Calculated properties

With GW (G₀W₀@r²SCAN), we obtain for CuBa₂O₂F (R-3m, rhombohedral) a calculated direct gap Eg,dir of 3.675 eV.
Calculations on ZnMg₄Te₅ (R3m, rhombohedral) with GGA-PBEsol yield a formation energy from the elements of -0.73 eV atom⁻¹.